low-density a-InGaZnO₄ (ρ = 5.24 g/cm³), O atom (bonded to 2 In and 1 Ga; to 2 In, 1 Ga and 1 Zn without the defect; 2.97 Å from the defect) at interstitial H (charge -1; as H on metal; nearest metals Zn at 1.8 Å, In at 1.9 Å, Zn at 2.7 Å, Ga at 2.7 Å and In at 2.8 Å) | DFT (r2SCAN) (remark: not checked against measurements; a learned potential made the glass; usually not the lowest form at this charge; includes a lasting rearrangement of the glass; without the cell's charged background, about 0.2 eV higher per unit of positive charge; with the core hole its sign may differ) | O 1s XPS binding energy shift (initial-state approximation) referenced to the mean of all O sites in the defect-free film 0.29 eV | initial-state O 1s core-level binding energy shift relative to the same atom in the defect-free structure -0.20 eV
amorphous 3:1:2 indium-gallium-zinc oxide, O atom (bonded to 2 In and 1 Zn at 1.93 to 2.13 Å), quenched structure 3, no defects | r2SCAN with semicore states (remark: such values missed their lab check; a learned potential made the glass) | electric quadrupole coupling constant C_Q of the O-17 nucleus 5.52 MHz
hydroxylated (1̄11) surface of monoclinic ZrO₂, with 4.5 bridging OH groups per nm², reaction HfCpCl3 → Hf(C5H5)Cl2* + Cl* (HfCpCl3 = trichloro(cyclopentadienyl)hafnium), lateral cell area: 1.33 nm² | r2SCAN+rVV10 | d_Hf-O (new bond, product state) 2.05 Å | d_Cl-Zr (new bond, product state) 2.64 Å
an O vacancy with 2 N in place of 2 O beside it near the interface of amorphous HfO2 on amorphous In3GaZn2O8, 0.1 Å into the amorphous HfO2 from interface 1 | TASK (remark: one site in one model; the glass itself may hold the carrier; the defect moves or rebonds away from this site; includes a wider rearrangement of the stack; the same calculation in HSE06 missed its lab check) | (+3/0) charge transition level above the a-In₃GaZn₂O₈ VBM 0.84 eV
YNi₄As₂ (space group P4₂/mnm) | DFT (r2SCAN) | a 7.218 Å | c lattice constant 3.728 Å
As-terminated In₀.₅Ga₀.₅As(001)/Al₂O₃ heterostructure, As atom (bonded to 2 Al at 2.50 to 2.63 Å, 1 Ga at 2.63 Å and 1 In at 2.79 Å; 1.0 Å into the In0.5Ga0.5As from the interface) in a stack | r2SCAN ΔSCF on HSE06 geometries (remark: atoms' shifts narrowly missed their lab check; one small model of the interface; the alloy is an ordered stand-in) | core-level shift (CLS) of As 3d from its mean binding energy at interior sites of the In₀.₅Ga₀.₅As -0.02 eV
Al substituting for Ti in an orthorhombic Hf₀.₅Zr₀.₅O₂ capacitor with TiN(111) electrodes and 5.6 additional O atoms per nm², electrode surface layer at interface 1, local coordination 3×N + 3×O, areal concentration 6.3×10¹³ cm⁻² | hybrid DFT (HSE06) (remark: one site in one model; run without spin) | aluminum Bader charge 2.55 e
clean (111) surface of palladium, etch step SF6(g) → F (on 1 Pd) + F (on 3 Pd) + SF4 (on 1 Pd), where the SF4 is held only through its F, with no bond from its S to the surface (SF6 breaking its S-F bond), lateral cell area of 1.05 nm² | r2SCAN+rVV10 (remark: r2SCAN+rVV10's magnetism here may be an artefact) | r(F-S) at the TS, bond broken 1.94 Å | lower bound on the magnitude of the transition-state imaginary frequency 278 cm⁻¹